Computed values

Within ωB97M-V/C-PCM//B3LYP-D4, the Ge–Si bond-breaking reaction in the etching of SiGe by aqueous OH⁻ with N(CH3)4⁺, modeled by the Ge(SiH3)3-SiH3 cluster (extra explicit H2O: 3, etchant: 1 mol/L, preassociated, pathway: direct, no adduct) (remark: this method missed its lab check) is found to have a Gibbs free energy of the reactant complex relative to the separated reactants at 25 °C of 39.2 kJ mol⁻¹, a Gibbs free energy change from the separated reactants to the bond-cleaved intermediate bearing a new group on the central atom at 25 °C of 107.3 kJ mol⁻¹, a ΔG of TS2 vs. separated reactants (H transfer, 25 °C) of 125.3 kJ mol⁻¹ and a ΔG of the product complex vs. separated reactants (25 °C) of 34.1 kJ mol⁻¹. Within LC-ωPBE-D3(BJ)/SMD//B3LYP-D4, Si-C scission of Si(OH)3-CH2F by OH⁻ in water, modelling a low-k film before or after plasma exposure (3 extra explicit H2O, [etchant] = 1 M, associative pathway) (remark: this method missed its lab check) is found to have a Gibbs free energy of the reactant complex relative to the separated reactants at 25 °C of -7.2 kJ mol⁻¹, a ΔG_TS1 relative to the sum of the isolated reactants (Si–O bond making, T = 25 °C) of 41.2 kJ mol⁻¹, a ΔG(INT) vs. separated reactants (adduct, 25 °C) of 12.2 kJ mol⁻¹, a relative free energy of TS2 at 25 °C (Si-C cleavage and H transfer, separated reactants taken as zero) of 106.7 kJ mol⁻¹ and a ΔG of the product complex vs. separated reactants (25 °C) of -108.1 kJ mol⁻¹. Within PBE0-D3(BJ)/SMD//B3LYP-D4, Si nitride Si-N scission by H3PO4 (SiF3-NHSiH3 cluster, aqueous phase) (without additional explicit water molecules, etchant 1 mol L⁻¹, associative route) (remark: this method missed its lab check) is found to have a Gibbs free energy of the reactant complex relative to the separated reactants at 25 °C of 19.9 kJ mol⁻¹, a Gibbs free energy at 25 °C of adduct intermediate Int1 referenced to the infinitely separated reactants of 19.7 kJ mol⁻¹, a ΔG of TS2 vs. separated reactants (H transfer, 25 °C) of 23.7 kJ mol⁻¹, a G(INT2, adduct) − G(separated reactants) at 25 °C of -12.3 kJ mol⁻¹, a Gibbs free energy change from the isolated reactants to the third transition state (coupled Si-N cleavage and H transfer) at 25 °C of 22.7 kJ mol⁻¹ and a ΔG of the product complex vs. separated reactants (25 °C) of -26.9 kJ mol⁻¹. Within r²SCAN-D4/SMD//B3LYP-D4, the aqueous cleavage of the Si-Si bond of Si(OH)F-Si on an edge of a ten-atom cage cut from silicon and capped with H, as on a (100) face (a cluster model of silicon) by OH⁻ with N(CH3)4⁺ (3 further explicit waters, etchant at 1 mol/L, its parts already together, associative path) (remark: this method missed its lab check) is found to have a Gibbs free energy of the reactant complex relative to the separated reactants at 25 °C of -35.4 kJ mol⁻¹, a Gibbs free energy of the first transition state (Si-O bond formation and 2 H transfers) relative to the separated reactants at 25 °C of 17.2 kJ mol⁻¹, a Gibbs free energy at 25 °C of adduct intermediate Int1 referenced to the infinitely separated reactants of -21.6 kJ mol⁻¹, a ΔG‡ of TS2 (Si–Si scission, 25 °C) measured from the separated reactants of -25.5 kJ mol⁻¹, a ΔG(separated reactants → Int2) at 25 °C, with the bond cleaved and a new substituent on the central atom of -49.8 kJ mol⁻¹ and a Gibbs energy ΔG of transition state 3 (hydrogen transfer step) with respect to infinitely separated reactants at 25 °C of -46.9 kJ mol⁻¹. the aqueous cleavage of the Si-N bond of Si(OSi(OH)3)(OH)2-NHSiH3 (a cluster model of nitride with silica on it) by two HF (3 further explicit waters, etchant at 1 mol/L, its parts already together, associative path) was studied in ωB97M-V/C-PCM//B3LYP-D4 (remark: this method missed its lab check), where its Gibbs free energy of the reactant complex relative to the separated reactants at 25 °C equals 29.2 kJ mol⁻¹, its ΔG_TS1 referenced to the separate reactants (Si–F bond making and H transfer, T = 25 °C) equals 27.9 kJ mol⁻¹, its ΔG(INT) vs. separated reactants (adduct, 25 °C) equals -11.2 kJ mol⁻¹, its ΔG(isolated reactants → transition state 2) for cleavage of the Si–N bond at 25 °C equals -2.9 kJ mol⁻¹ and its ΔG of the product complex vs. separated reactants (25 °C) equals -52.2 kJ mol⁻¹. Within ωB97M-V/SMD//B3LYP-D4, HF attack with H3O⁺ on the Ge-Ge bond of Ge(GeH3)2(OH)-GeH3 in aqueous solution (germanium cluster model) (1 M pre-complexed etchant, +3 explicit H2O, associative route) (remark: this method missed its lab check) is found to have a Gibbs free energy of the reactant complex relative to the separated reactants at 25 °C of 7.5 kJ mol⁻¹, a Gibbs free energy at 25 °C of adduct intermediate Int1 referenced to the infinitely separated reactants of -1.9 kJ mol⁻¹, a ΔG‡ of TS2 (Ge–Ge scission, 25 °C) measured from the separated reactants of 145.1 kJ mol⁻¹, a ΔG(separated reactants → Int2) at 25 °C, with the bond cleaved and a new substituent on the central atom of 133.1 kJ mol⁻¹, a Gibbs free energy change at 25 °C from the separated reactants to the third transition state (2 H transfers) of 138.5 kJ mol⁻¹ and a ΔG of the product complex vs. separated reactants (25 °C) of -4.3 kJ mol⁻¹. HF attack on a SiF3-OSi(OH)3 cluster representing SiO2 with Si–O bond rupture in aqueous medium (1 extra explicit H2O, 1 M etchant, associative mechanism) was studied in LC-ωPBE-D3(BJ)/SMD//B3LYP-D4 (remark: this method missed its lab check), where its Gibbs free energy of the reactant complex relative to the separated reactants at 25 °C equals 25.8 kJ mol⁻¹, its ΔG_TS1 referenced to the separate reactants (Si–F bond making and H transfer, T = 25 °C) equals 35.9 kJ mol⁻¹, its Gibbs free energy at 25 °C of adduct intermediate Int1 referenced to the infinitely separated reactants equals 23.0 kJ mol⁻¹, its ΔG of TS2 vs. separated reactants (H transfer, 25 °C) equals 27.4 kJ mol⁻¹ and its ΔG of the product complex vs. separated reactants (25 °C) equals 31.9 kJ mol⁻¹. Within ωB97M-V/C-PCM//B3LYP-D4, the Si–Si oxidation reaction between the HO2⁻ anion and the SiH(SiH3)2–SiH3 molecular cluster model of silicon in water (6 more waters included explicitly, 1 mol dm⁻³ etchant, oxidation proceeds stepwise) (remark: this method missed its lab check) is found to have a Gibbs free energy of the reactant complex relative to the separated reactants at 25 °C of 30.3 kJ mol⁻¹, a ΔG_TS1 relative to the sum of the isolated reactants (Si–O bond making, T = 25 °C) of 34.8 kJ mol⁻¹, a Gibbs energy of the uncleaved intermediate referenced to infinitely separated reactants at 25 °C of 19.5 kJ mol⁻¹, a relative Gibbs energy of transition state 2 (separated reactants = 0), formation of 2 Si–O bonds, cleavage of Si–Si and O–O, 25 °C of 55.7 kJ mol⁻¹ and a ΔG of the product complex vs. separated reactants (25 °C) of -481.0 kJ mol⁻¹. Within ωB97M-V/SMD//B3LYP-D4, the aqueous oxidation of the Si-Sb bond of SiH2(OH)-SbH2 (a cluster model of antimony-doped silicon) by peracetic acid with HF (microsolvated by 3 additional waters, 1 M etchant with its components preassociated, oxidation in a single step) (remark: this method missed its lab check) is found to have a Gibbs free energy of the reactant complex relative to the separated reactants at 25 °C of 19.6 kJ mol⁻¹, a ΔG‡ relative to separated reactants for Si-O bond formation, Sb-O bond formation, Si-Sb bond breaking, O-O bond breaking and 5 H transfers, 25 °C of 76.4 kJ mol⁻¹ and a ΔG of the product complex vs. separated reactants (25 °C) of -438.7 kJ mol⁻¹. Within ωB97M-V/SMD//B3LYP-D4, the aqueous cleavage of the Ge-Si bond of GeH2-Si on an edge of a ten-atom cage cut from silicon and capped with H, as on a (100) face, with Si elsewhere (a cluster model of SiGe) by F⁻ (3 more waters included explicitly, 1 mol dm⁻³ etchant, proceeds directly with no adduct) (remark: this method missed its lab check) is found to have a Gibbs free energy of the reactant complex relative to the separated reactants at 25 °C of 31.6 kJ mol⁻¹, a Gibbs energy of the first transition state relative to the separated reactants (Ge-F forms, Ge-O forms and Ge-Si breaks, 25 °C) of 148.6 kJ/mol, a Gibbs free energy change from the separated reactants to the bond-cleaved intermediate bearing a new group on the central atom at 25 °C of 145.0 kJ mol⁻¹, a free-energy change from the separated reactants to the second transition state (Ge–F bond scission accompanied by hydrogen transfer) at 25 °C of 156.7 kJ mol⁻¹ and a ΔG of the product complex vs. separated reactants (25 °C) of 68.3 kJ mol⁻¹. the Ge–O bond-breaking reaction Ge(OH)3-OSiH3 + F⁻ in water (SiGe oxide cluster model) (without additional explicit water molecules, etchant 1 mol L⁻¹, associative route) was studied in r²SCAN-D4/SMD//B3LYP-D4 (remark: this method missed its lab check; with so few waters the separated reactants lie too high, so the etchant seems too reactive), where its Gibbs free energy of the reactant complex relative to the separated reactants at 25 °C equals -49.0 kJ mol⁻¹, its ΔG_TS1 relative to the sum of the isolated reactants (Ge–F bond making, T = 25 °C) equals -39.3 kJ mol⁻¹, its ΔG(INT) vs. separated reactants (adduct, 25 °C) equals -87.6 kJ mol⁻¹, its ΔG(isolated reactants → transition state 2) for cleavage of the Ge–O bond at 25 °C equals -19.8 kJ mol⁻¹ and its ΔG of the product complex vs. separated reactants (25 °C) equals -36.0 kJ mol⁻¹. Within r²SCAN-D4/SMD//B3LYP-D4, the aqueous oxidation of the Si-Si bond of Si(OH)-Si at a corner of a ten-atom cage cut from silicon and capped with H, as on a (111) face (a cluster model of silicon) by H2SO5 (3 further explicit waters, etchant at 1 mol/L, its parts already together, multistep oxidation) (remark: this method missed its lab check) is found to have a Gibbs free energy of the reactant complex relative to the separated reactants at 25 °C of 13.3 kJ mol⁻¹, a ΔG(INT) vs. separated reactants (adduct, 25 °C) of 69.4 kJ mol⁻¹, a Gibbs free energy change from the free reactants to the second transition state (Si–O bond forms as the Si–Si and O–O bonds break, with 2 hydrogen transfers) at 25 °C of 59.6 kJ mol⁻¹ and a ΔG of the product complex vs. separated reactants (25 °C) of -474.8 kJ mol⁻¹. aqueous H2O2 oxidation, with NH3 participating, of the Si–Ge bond in a cluster mimicking SiGe (SiH2(OH)-GeH3) (3 extra explicit H2O, preassociated etchant at 1 mol/L, multistep oxidation) was studied in r²SCAN-D4/SMD//B3LYP-D4 (remark: this method missed its lab check), where its Gibbs free energy of the reactant complex relative to the separated reactants at 25 °C equals 8.4 kJ mol⁻¹, its ΔG_TS1 referenced to the separate reactants (Si–O bond making and H transfer, T = 25 °C) equals 26.1 kJ mol⁻¹, its ΔG(INT) vs. separated reactants (adduct, 25 °C) equals 17.7 kJ mol⁻¹, its G(TS2) − G(separated reactants) at 25 °C (TS2: Ge–O formation, Si–Ge and O–O cleavage, H transfer) equals 12.0 kJ mol⁻¹ and its ΔG of the product complex vs. separated reactants (25 °C) equals -436.8 kJ mol⁻¹. aqueous-phase scission of the germanium–oxygen bond in Ge(OH)-OGeOH (a molecular model for GeO) by the HF2⁻ ion (3 extra explicit H2O, [etchant] = 1 M, associative pathway) was studied in r²SCAN-D4/SMD//B3LYP-D4 (remark: this method missed its lab check), where its Gibbs free energy of the reactant complex relative to the separated reactants at 25 °C equals 22.5 kJ mol⁻¹, its Gibbs free energy at 25 °C of adduct intermediate Int1 referenced to the infinitely separated reactants equals -32.1 kJ mol⁻¹, its ΔG of TS2 vs. separated reactants (H transfer, 25 °C) equals -24.3 kJ mol⁻¹, its G(INT2, adduct) − G(separated reactants) at 25 °C equals -27.4 kJ mol⁻¹, its Gibbs energy of the third transition state relative to the separated reactants (2 Ge-O bonds form and Ge-O breaks, 25 °C) equals 25.2 kJ/mol and its ΔG of the product complex vs. separated reactants (25 °C) equals -52.4 kJ mol⁻¹. the aqueous cleavage of the Si-P bond of SiH2(OH)-PH2 (a cluster model of phosphorus-doped silicon) by OH⁻ with N(CH3)4⁺ (1 M pre-complexed etchant, +3 explicit H2O, associative route) was studied in PBE0-D3(BJ)/SMD//B3LYP-D4 (remark: this method missed its lab check), where its Gibbs free energy of the reactant complex relative to the separated reactants at 25 °C equals -20.4 kJ mol⁻¹, its ΔG_TS1 referenced to the separate reactants (Si–O bond making and H transfer, T = 25 °C) equals 37.2 kJ mol⁻¹, its Gibbs free energy at 25 °C of adduct intermediate Int1 referenced to the infinitely separated reactants equals -1.8 kJ mol⁻¹, its ΔG(separated reactants → Int2) at 25 °C, with the bond cleaved and a new substituent on the central atom equals -29.8 kJ mol⁻¹, its Gibbs energy ΔG of transition state 3 (hydrogen transfer step) with respect to infinitely separated reactants at 25 °C equals -25.9 kJ mol⁻¹ and its ΔG of the product complex vs. separated reactants (25 °C) equals -72.1 kJ mol⁻¹. the reaction [In(OH)3–OSi(OH)3]⁻(aq) + HCl(aq) (In–O cleavage, In silicate cluster model) (route starting with metal binding of the new group, in 1 M pre-associated etchant with 3 extra explicit solvent waters) was studied in LC-ωPBE-D3(BJ)/SMD//B3LYP-D4 (remark: this method missed its lab check; includes the metal's uptake of water; the metal may hold too few waters; forms with a further bridge, which can be much lower, were left out), where its Gibbs free energy of the reactant complex relative to the separated reactants at 25 °C equals -55.0 kJ mol⁻¹ and its Gibbs free energy of TS2 (2 H transfers) relative to the separated reactants at 25 °C equals -44.9 kJ mol⁻¹.